First-principles data

Fm-3m YP(100) grown on P4/mmm K2PtCl4(111) by r2SCAN+rVV10 -> shortest distance across 2.23 Å, interface dipole -0.25 eV
Pm-3m ZrRh3(110) grown on I-42d MgGeP2(110) by r2SCAN+rVV10 -> shortest distance across 2.23 Å, interface dipole -0.33 eV
Pmmn Cu3Sn(100) grown on P2/c Lu2WO6(101) by r2SCAN+rVV10 -> shortest distance across 2.05 Å, interface dipole 0.25 eV
C2/m CoGe(110) grown on I41/amd ZrSiO4(110) by r2SCAN+rVV10 -> shortest distance across 1.91 Å, interface dipole 0.21 eV
R-3m Pt2Te3(0001) on I-42d AgInS2(101) by r2SCAN+rVV10 -> shortest distance across 2.88 Å, interface dipole -0.39 eV
P63/mmc Cd(0001) grown on Immm Sr2PdO3(001) by r2SCAN+rVV10 -> shortest distance across 2.39 Å, interface dipole 1.63 eV
I4/mmm MoSi2(001) grown on Pmn21 Te2SO7(010) by r2SCAN+rVV10 -> shortest distance across 1.79 Å, interface dipole -0.11 eV
P63/mmc Hf(10-11) grown on P63/mmc LiNbO2(0001) by r2SCAN+rVV10 -> shortest distance across 2.93 Å, interface dipole 2.38 eV
Fm-3m Ca(111) grown on P-3m1 Li2CeN2(0001) by r2SCAN+rVV10 -> shortest distance across 3.27 Å, interface dipole 0.90 eV
Pm-3m TmAu(100) on Pc Ag2ZnSiO4(010) by r2SCAN+rVV10 -> shortest distance across 2.10 Å, interface dipole -1.49 eV
P-3m1 PtSe2(0001) grown on Pna21 CdP2(100) by r2SCAN+rVV10 -> shortest distance across 2.86 Å, interface dipole 0.32 eV
I41/amd Sn(110) on I4/mcm SrS2(112) by r2SCAN+rVV10 -> shortest distance across 2.69 Å, interface dipole 1.24 eV
P-3m1 Sb2Te(0001) grown on Pca21 HfO2(100) by r2SCAN+rVV10 -> shortest distance across 3.04 Å, interface dipole -0.56 eV
P4/mbm Nb3B2(100) on Pm-3m CsBr(110) by r2SCAN+rVV10 -> shortest distance across 2.76 Å, interface dipole 2.13 eV
Fm-3m DyH2(111) grown on I41/amd TbAsO4(100) by r2SCAN+rVV10 -> shortest distance across 2.32 Å, interface dipole -0.35 eV
R-3c Ni3C(11-23) grown on P2/c InNbO4(010) by r2SCAN+rVV10 -> shortest distance across 1.93 Å, interface dipole 0.73 eV